Calculated properties

When Mo3NbTa2 (No. 12) is calculated with r2SCAN, the mean interatomic distance between tantalum and its 14 nearest neighbouring atoms is 2.985 angstrom.